DFT results

compound; theory; remark; Eth (thermochemical, 0 K) [eV]
gas-phase dissociative electron attachment e⁻ + ZrMeF3 → ZrMeF2⁻ + F; B2GP-PLYP-D3(BJ)//ωB97X-D3(BJ); not checked against measurements; 6.03
ion-pair process e⁻ + Te(SiH₃)Cl → [TeCl]⁻ + [SiH₃]⁺ + e⁻ (gas phase); B2GP-PLYP-D3(BJ)//ωB97X-D3(BJ); not checked against measurements; 8.27
gas-phase ion-pair formation e⁻ + MoCl2(NMe2) → MoCl2⁻ + NMe2⁺ + e⁻; B2GP-PLYP-D3(BJ)//ωB97X-D3(BJ); "not checked against measurements; a ground state's spin is unsure; the ion is taken intact, though it has a lower isomer"; 10.00
the gas-phase dissociative electron attachment e⁻ + AlF2I → AlF2⁻ + I; B2GP-PLYP-D3(BJ)//ωB97X-D3(BJ); not checked against measurements; 1.57
CuBr⁺ + Br + 2e⁻ channel in electron ionization of gaseous CuBr₂; PBE0-D3(BJ)//ωB97X-D3(BJ); "not checked against measurements; the double hybrid and the other functionals disagree"; 11.79
the gas-phase dissociative ionization e⁻ + ZrCl2Br → ZrCl2 + Br⁺ + 2 e⁻; B2GP-PLYP-D3(BJ)//ωB97X-D3(BJ); not checked against measurements; 16.33
gas-phase reaction e + MoCl₄(OH) → OH⁺ + MoCl₄ + 2e; PBE0-D3(BJ)//ωB97X-D3(BJ); not checked against measurements; 15.39
gas-phase dissociative ionization e⁻ + SiCp → Si + Cp⁺ + 2 e⁻; CCSD(T)//ωB97X-D3(BJ); not checked against measurements; 11.39